First-principles data

With r²SCAN+SOC, we obtain for the (010) Pd5Te surface [No. 12] (film thickness 11.9 Å) a computed energy band gap of 0.00 eV. In the lab, bulk Pd5Te (phase not stated) shows a band gap of 0 eV (a metal, no gap).

With HSE06, we obtain for the (100) Zr2WSi2 surface [No. 127] (film thickness 6.7 Å) an average DOS within approximately ±0.2 eV of the Fermi level of 0.683 states/eV per atom.

Calculations on Hf incorporated on the Zr sublattice (Hf_Zr) in ZrNi4P2 [No. 136] (1/4 substitution) with PBEsol (remark: doubtful: the average over energy may be far from the value at the Fermi level itself, and can even change the other way) yield an average DOS within approximately ±0.4 eV of the Fermi level of 0.689 states/eV per atom.

Calculations on the (10-10) surface of KCoCl3 [P63/mmc] (5.9 Å film) with HSE06 yield a largest atomic spin magnetic moment of 2.715 μ_B.